We ran GGA-PBE on ordered W$_{0.5}$Mo$_{0.5}$Al$_2$ (F222) and found that its density of states within about 0.2 eV of the Fermi level is 0.454 states/eV per atom.

When vacancy-ordered double perovskite rubidium hexabromostannate (under 4 GPa pressure) is calculated with LAK, the volume is 30 Å³/atom.